| formula | symmetry | system | method | remark | E(−1/0) - E_VBM [eV] | E_CBM - E(−1/0) [eV] |
|---|---|---|---|---|---|---|
| BeAl2SiN4 | I-42m, no. 121 | Mg atom occupying an Al lattice site | HSE06 | further charges may be stable | 0.94 | 3.75 |
| ZrSnF6 | P2/c, no. 13 | Al atom occupying a Zr lattice site | r²SCAN+rVV10 with HSE06 band edges | further charges may be stable | 1.56 | 3.47 |